Compound, Space group, System, Method, Result
silicon ditelluride, -, free-standing 2D crystal, GGA-PBEsol, ⟨dNN⟩ 2.701 Å; vertical distance between the top and bottom atoms 3.236 Å; lattice constant a 3.746 Å; mean distance d_avg of the 6 nearest atoms from the Si site 2.701 Å
SnSe, -, sheet, GGA-PBE, ⟨dNN⟩ 2.721 Å; vertical distance between the top and bottom atoms 2.763 Å; lattice constant a 4.282 Å; cell parameter along the b axis 4.407 Å; mean distance d_avg of the 3 nearest atoms from the Sn site 2.840 Å
Ga4Te2SeS, -, "sheet, +1.2% biaxial strain in its plane", DFT-LDA, ⟨dNN⟩ 2.450 Å; vertical distance between the top and bottom atoms 5.076 Å; shortest Te–neighbor distance in the first coordination shell 2.613 Å; longest Te–neighbour distance in the first coordination sphere 2.650 Å
MoSe2, -, "sheet, +2.4% uniaxial strain in its plane, at right angles to a shortest lattice vector, other dimensions held", GGA-PBE, ⟨dNN⟩ 2.546 Å; vertical distance between the top and bottom atoms 3.312 Å; shortest Se–neighbor distance in the first coordination shell 2.546 Å; longest Se–neighbour distance in the first coordination sphere 2.562 Å
orthorhombic Cr3GeO8, Pmmm, constrained to the Cr3SiO8 lattice, GGA-PBE, ⟨dNN⟩ 1.881 Å; mean distance d_avg of the 6 nearest atoms from the Ge site 1.883 Å
Pt4GeSi3, Pm, "+1% biaxial strain in the (010) plane, other dimensions held", GGA-PBEsol, ⟨dNN⟩ 2.436 Å; shortest Ge–neighbor distance in the first coordination shell 2.516 Å; longest Ge–neighbour distance in the first coordination sphere 2.934 Å
rhombohedral GaAgSSe, R3m, constrained to the InGaSSe lattice, PBE+D3(BJ), ⟨dNN⟩ 2.475 Å; mean distance d_avg of the 4 nearest atoms from the Ag site 2.537 Å
tetragonal ordered Hf0.25Zr0.75O2, P-4m2, "+1.6% equibiaxial strain in (001), other strain components zero", GGA-PBE, ⟨dNN⟩ 2.088 Å; shortest Zr–neighbor distance in the first coordination shell 2.087 Å; longest Zr–neighbour distance in the first coordination sphere 2.089 Å
ordered W0.5Mo0.5S1.25Se0.75, -, "free-standing 2D crystal, +3.6% in-plane uniaxial strain perpendicular to the shortest lattice vector, other dimensions fixed", r²SCAN, ⟨dNN⟩ 2.446 Å; vertical distance between the top and bottom atoms 3.265 Å; shortest Se–neighbor distance in the first coordination shell 2.526 Å; longest Se–neighbour distance in the first coordination sphere 2.567 Å
tetragonal TiLu2MgO6, P4/mmm, constrained to the MgLa2TiO6 lattice, GGA-PBEsol, ⟨dNN⟩ 2.060 Å; mean distance d_avg of the 12 nearest atoms from the Lu site 2.764 Å
monoclinic Nb2TaP3, Cm, +1.5% [001]/[010] shear strain, GGA-PBEsol, ⟨dNN⟩ 2.505 Å; shortest Ta–neighbor distance in the first coordination shell 2.506 Å; longest Ta–neighbour distance in the first coordination sphere 2.543 Å
NiB, Cmcm, "+1.5% uniaxial strain along [001], other dimensions held", GGA-PBEsol, ⟨dNN⟩ 1.945 Å; shortest B–neighbor distance in the first coordination shell 1.803 Å; longest B–neighbour distance in the first coordination sphere 1.803 Å